Computed values

monoclinic Ce2 Mg1 Rb3 Se6 (No. 12)
functional: r2SCAN+rVV10
mean Bader basin volume V_Bader of Rb: 28.4 Å³
mean Bader basin volume V_Bader of Ce: 20.3 Å³
mean Bader basin volume V_Bader of Mg: 6.8 Å³
mean Bader basin volume V_Bader of Se: 39.1 Å³

tetragonal Al2 Au1 La1 Zn1 (No. 119)
functional: r²SCAN
minimum Au–Al interatomic distance: 2.58 Å
minimum Zn–Al interatomic distance: 2.58 Å
minimum La–Al interatomic distance: 3.38 Å

trigonal Nb1 O8 Sr1 V2 (No. 164)
functional: r2SCAN+U
μ_0M: 0.064 T
spin polarization at the Fermi level: 100 %

rhombohedral Ag1 Mg4 Rh2 (No. 166)
functional: r²SCAN
stiffness matrix element C11: 144 GPa
stiffness matrix element C12: 71.4 GPa
stiffness matrix element C13: 54.4 GPa
stiffness matrix element C33: 106 GPa
stiffness matrix element C44: 31.9 GPa
stiffness matrix element C14: 2.2 GPa